isolated neutral Na–As diatomic system, lowest electronic state found by scalar-relativistic r²SCAN -> energy of the second-lowest electron configuration found relative to the lowest at r = 1.6 Å 0.04 eV, energy of the second-lowest electron configuration found relative to the lowest at r = 1.8 Å 0.53 eV, energy of the second-lowest electron configuration found relative to the lowest at r = 2 Å 0.05 eV, energy of the second-lowest electron configuration found relative to the lowest at r = 2.2 Å 0.29 eV, energy of the second-lowest electron configuration found relative to the lowest at r = 2.4 Å 0.51 eV
isolated neutral Pt–Au diatomic system, lowest electronic state found by scalar-relativistic r²SCAN -> energy of the second-lowest electron configuration found relative to the lowest at r = 0.45 Å 0.78 eV, energy of the second-lowest electron configuration found relative to the lowest at r = 0.8 Å 0.56 eV, energy of the second-lowest electron configuration found relative to the lowest at r = 0.9 Å 0.08 eV, energy of the second-lowest electron configuration found relative to the lowest at r = 1 Å 0.79 eV, energy of the second-lowest electron configuration found relative to the lowest at r = 1.1 Å 0.38 eV, energy of the second-lowest electron configuration found relative to the lowest at r = 1.2 Å 0.15 eV
isolated neutral Ge–Sn diatomic system, lowest electronic state found by scalar-relativistic r²SCAN -> energy of the second-lowest electron configuration found relative to the lowest at r = 0.4 Å 0.83 eV, energy of the second-lowest electron configuration found relative to the lowest at r = 0.45 Å 0.32 eV, energy of the second-lowest electron configuration found relative to the lowest at r = 0.5 Å 0.49 eV, energy of the second-lowest electron configuration found relative to the lowest at r = 0.6 Å 0.20 eV, energy of the second-lowest electron configuration found relative to the lowest at r = 1.8 Å 0.52 eV, energy of the second-lowest electron configuration found relative to the lowest at r = 2 Å 0.24 eV
an isolated pair of neutral Cr and Os atoms, lowest electronic state found by scalar-relativistic r²SCAN -> energy of the second-lowest electron configuration found relative to the lowest at r = 0.7 Å 0.63 eV, energy of the second-lowest electron configuration found relative to the lowest at r = 0.8 Å 0.90 eV, energy of the second-lowest electron configuration found relative to the lowest at r = 0.9 Å 0.78 eV, energy of the second-lowest electron configuration found relative to the lowest at r = 1 Å 0.43 eV, energy of the second-lowest electron configuration found relative to the lowest at r = 1.1 Å 0.02 eV, energy of the second-lowest electron configuration found relative to the lowest at r = 1.2 Å 0.12 eV
isolated neutral Kr–Pb diatomic system, lowest electronic state found by scalar-relativistic r²SCAN -> energy of the second-lowest electron configuration found relative to the lowest at r = 0.35 Å 0.73 eV, energy of the second-lowest electron configuration found relative to the lowest at r = 0.4 Å 0.50 eV, energy of the second-lowest electron configuration found relative to the lowest at r = 0.45 Å 0.31 eV, energy of the second-lowest electron configuration found relative to the lowest at r = 0.5 Å 0.17 eV, energy of the second-lowest electron configuration found relative to the lowest at r = 0.6 Å 0.54 eV, energy of the second-lowest electron configuration found relative to the lowest at r = 0.7 Å 0.86 eV
isolated neutral Sb–Pt diatomic system, lowest electronic state found by scalar-relativistic r²SCAN -> energy of the second-lowest electron configuration found relative to the lowest at r = 0.4 Å 0.45 eV, energy of the second-lowest electron configuration found relative to the lowest at r = 0.5 Å 0.58 eV, energy of the second-lowest electron configuration found relative to the lowest at r = 0.6 Å 0.50 eV, energy of the second-lowest electron configuration found relative to the lowest at r = 1.2 Å 0.01 eV, energy of the second-lowest electron configuration found relative to the lowest at r = 1.4 Å 0.05 eV, energy of the second-lowest electron configuration found relative to the lowest at r = 1.5 Å 0.80 eV
isolated neutral Na–Ca diatomic system, lowest electronic state found by scalar-relativistic r²SCAN -> energy of the second-lowest electron configuration found relative to the lowest at r = 3.25 Å 0.63 eV
isolated neutral Be–Sc diatomic system, lowest electronic state found by scalar-relativistic r²SCAN -> energy of the second-lowest electron configuration found relative to the lowest at r = 0.1 Å 0.59 eV, energy of the second-lowest electron configuration found relative to the lowest at r = 0.125 Å 0.60 eV, energy of the second-lowest electron configuration found relative to the lowest at r = 0.6 Å 0.68 eV, energy of the second-lowest electron configuration found relative to the lowest at r = 0.9 Å 0.98 eV, energy of the second-lowest electron configuration found relative to the lowest at r = 1 Å 0.77 eV, energy of the second-lowest electron configuration found relative to the lowest at r = 1.1 Å 0.64 eV
isolated neutral Be–Ar diatomic system, lowest electronic state found by scalar-relativistic r²SCAN -> energy of the second-lowest electron configuration found relative to the lowest at r = 1.3 Å 0.80 eV, energy of the second-lowest electron configuration found relative to the lowest at r = 1.4 Å 0.71 eV, energy of the second-lowest electron configuration found relative to the lowest at r = 1.5 Å 0.67 eV, energy of the second-lowest electron configuration found relative to the lowest at r = 1.6 Å 0.69 eV, energy of the second-lowest electron configuration found relative to the lowest at r = 1.8 Å 0.83 eV
isolated neutral Nb–Hf diatomic system, lowest electronic state found by scalar-relativistic r²SCAN -> energy of the second-lowest electron configuration found relative to the lowest at r = 1.8 Å 0.51 eV, energy of the second-lowest electron configuration found relative to the lowest at r = 2 Å 0.39 eV, energy of the second-lowest electron configuration found relative to the lowest at r = 2.2 Å 0.13 eV
isolated neutral Se–Os diatomic system, lowest electronic state found by scalar-relativistic r²SCAN -> energy of the second-lowest electron configuration found relative to the lowest at r = 1.1 Å 0.27 eV, energy of the second-lowest electron configuration found relative to the lowest at r = 1.5 Å 0.77 eV, energy of the second-lowest electron configuration found relative to the lowest at r = 1.6 Å 0.36 eV, energy of the second-lowest electron configuration found relative to the lowest at r = 1.8 Å 0.04 eV, energy of the second-lowest electron configuration found relative to the lowest at r = 2 Å 0.11 eV
an isolated pair of neutral He and Mo atoms, lowest electronic state found by scalar-relativistic r²SCAN -> energy of the second-lowest electron configuration found relative to the lowest at r = 0.7 Å 0.34 eV, energy of the second-lowest electron configuration found relative to the lowest at r = 0.8 Å 0.13 eV, energy of the second-lowest electron configuration found relative to the lowest at r = 0.9 Å 0.14 eV, energy of the second-lowest electron configuration found relative to the lowest at r = 1 Å 0.34 eV, energy of the second-lowest electron configuration found relative to the lowest at r = 1.1 Å 0.22 eV, energy of the second-lowest electron configuration found relative to the lowest at r = 1.2 Å 0.11 eV
isolated neutral Mn–Nb diatomic system, lowest electronic state found by scalar-relativistic r²SCAN -> energy of the second-lowest electron configuration found relative to the lowest at r = 0.35 Å 0.54 eV, energy of the second-lowest electron configuration found relative to the lowest at r = 0.4 Å 0.03 eV, energy of the second-lowest electron configuration found relative to the lowest at r = 0.45 Å 0.31 eV, energy of the second-lowest electron configuration found relative to the lowest at r = 0.5 Å 0.75 eV, energy of the second-lowest electron configuration found relative to the lowest at r = 0.6 Å 0.13 eV, energy of the second-lowest electron configuration found relative to the lowest at r = 1.1 Å 0.87 eV
isolated neutral Cr–Mn diatomic system, lowest electronic state found by scalar-relativistic r²SCAN -> energy of the second-lowest electron configuration found relative to the lowest at r = 1.5 Å 0.68 eV, energy of the second-lowest electron configuration found relative to the lowest at r = 1.6 Å 0.31 eV, energy of the second-lowest electron configuration found relative to the lowest at r = 1.8 Å 0.28 eV, energy of the second-lowest electron configuration found relative to the lowest at r = 2 Å 0.36 eV, energy of the second-lowest electron configuration found relative to the lowest at r = 2.2 Å 0.46 eV
isolated neutral Zr–Ba diatomic system, lowest electronic state found by scalar-relativistic r²SCAN -> energy of the second-lowest electron configuration found relative to the lowest at r = 1.2 Å 0.81 eV, energy of the second-lowest electron configuration found relative to the lowest at r = 1.3 Å 0.77 eV, energy of the second-lowest electron configuration found relative to the lowest at r = 1.4 Å 0.73 eV, energy of the second-lowest electron configuration found relative to the lowest at r = 1.5 Å 0.89 eV, energy of the second-lowest electron configuration found relative to the lowest at r = 1.6 Å 0.84 eV, energy of the second-lowest electron configuration found relative to the lowest at r = 1.8 Å 0.43 eV
isolated neutral S–Ti diatomic system, lowest electronic state found by scalar-relativistic r²SCAN -> energy of the second-lowest electron configuration found relative to the lowest at r = 0.5 Å 0.27 eV, energy of the second-lowest electron configuration found relative to the lowest at r = 0.7 Å 0.75 eV, energy of the second-lowest electron configuration found relative to the lowest at r = 0.8 Å 0.22 eV, energy of the second-lowest electron configuration found relative to the lowest at r = 0.9 Å 0.79 eV, energy of the second-lowest electron configuration found relative to the lowest at r = 1 Å 0.30 eV, energy of the second-lowest electron configuration found relative to the lowest at r = 1.1 Å 0.05 eV
isolated neutral Zr–Cd diatomic system, lowest electronic state found by scalar-relativistic r²SCAN -> energy of the second-lowest electron configuration found relative to the lowest at r = 0.8 Å 0.41 eV, energy of the second-lowest electron configuration found relative to the lowest at r = 0.9 Å 0.62 eV, energy of the second-lowest electron configuration found relative to the lowest at r = 1 Å 0.85 eV, energy of the second-lowest electron configuration found relative to the lowest at r = 1.1 Å 0.90 eV, energy of the second-lowest electron configuration found relative to the lowest at r = 1.2 Å 0.81 eV, energy of the second-lowest electron configuration found relative to the lowest at r = 1.3 Å 0.61 eV
isolated neutral Ar–As diatomic system, lowest electronic state found by scalar-relativistic r²SCAN -> energy of the second-lowest electron configuration found relative to the lowest at r = 0.2 Å 0.11 eV, energy of the second-lowest electron configuration found relative to the lowest at r = 0.25 Å 0.97 eV, energy of the second-lowest electron configuration found relative to the lowest at r = 0.3 Å 0.12 eV, energy of the second-lowest electron configuration found relative to the lowest at r = 0.35 Å 0.74 eV, energy of the second-lowest electron configuration found relative to the lowest at r = 0.4 Å 0.37 eV, energy of the second-lowest electron configuration found relative to the lowest at r = 0.5 Å 0.90 eV
isolated neutral Kr–Nb diatomic system, lowest electronic state found by scalar-relativistic r²SCAN -> energy of the second-lowest electron configuration found relative to the lowest at r = 2.8 Å 0.40 eV
isolated neutral H–Ta diatomic system, lowest electronic state found by scalar-relativistic r²SCAN -> energy of the second-lowest electron configuration found relative to the lowest at r = 0.3 Å 0.45 eV, energy of the second-lowest electron configuration found relative to the lowest at r = 0.35 Å 0.32 eV, energy of the second-lowest electron configuration found relative to the lowest at r = 0.4 Å 0.11 eV, energy of the second-lowest electron configuration found relative to the lowest at r = 0.45 Å 0.08 eV, energy of the second-lowest electron configuration found relative to the lowest at r = 0.5 Å 0.30 eV, energy of the second-lowest electron configuration found relative to the lowest at r = 0.6 Å 0.02 eV
isolated neutral Sc–Ta diatomic system, lowest electronic state found by scalar-relativistic r²SCAN -> energy of the second-lowest electron configuration found relative to the lowest at r = 0.8 Å 0.38 eV, energy of the second-lowest electron configuration found relative to the lowest at r = 0.9 Å 0.73 eV, energy of the second-lowest electron configuration found relative to the lowest at r = 1.1 Å 0.42 eV, energy of the second-lowest electron configuration found relative to the lowest at r = 1.3 Å 0.39 eV, energy of the second-lowest electron configuration found relative to the lowest at r = 1.4 Å 0.54 eV, energy of the second-lowest electron configuration found relative to the lowest at r = 1.5 Å 0.52 eV
isolated neutral H–Hf diatomic system, lowest electronic state found by scalar-relativistic r²SCAN -> energy of the second-lowest electron configuration found relative to the lowest at r = 0.07 Å 0.06 eV, energy of the second-lowest electron configuration found relative to the lowest at r = 0.1 Å 0.11 eV, energy of the second-lowest electron configuration found relative to the lowest at r = 0.125 Å 0.11 eV, energy of the second-lowest electron configuration found relative to the lowest at r = 0.15 Å 0.01 eV, energy of the second-lowest electron configuration found relative to the lowest at r = 0.25 Å 0.04 eV, energy of the second-lowest electron configuration found relative to the lowest at r = 0.3 Å 0.10 eV
isolated neutral La–Bi diatomic system, lowest electronic state found by scalar-relativistic r²SCAN -> energy of the second-lowest electron configuration found relative to the lowest at r = 0.4 Å 0.28 eV, energy of the second-lowest electron configuration found relative to the lowest at r = 0.45 Å 0.44 eV, energy of the second-lowest electron configuration found relative to the lowest at r = 0.5 Å 0.32 eV, energy of the second-lowest electron configuration found relative to the lowest at r = 0.6 Å 0.76 eV, energy of the second-lowest electron configuration found relative to the lowest at r = 0.7 Å 0.47 eV, energy of the second-lowest electron configuration found relative to the lowest at r = 0.8 Å 0.23 eV
an isolated pair of neutral Zn and Pt atoms, lowest electronic state found by scalar-relativistic r²SCAN -> energy of the second-lowest electron configuration found relative to the lowest at r = 2.2 Å 0.26 eV